DFT results

Task: estimate the LDA on PBEsol geometries result for O atoms randomly occupying interstitial sites in Ni2Al3 in P-3m1 (3.0 per 100 lattice sites, begun near sites of Ni, with those atoms pushed between the sites instead) (remark: not fully relaxed).
Answer: change in energy per interstitial (if begun instead on the site that a learned potential chose) 0.82 eV and change in energy per interstitial (if begun instead on the site that a DFT search chose) 0.70 eV